First-principles data

When RbFeZnAs<sub>2</sub> (I-4m2) is calculated with HSE06, the volume is 25 Å³/atom.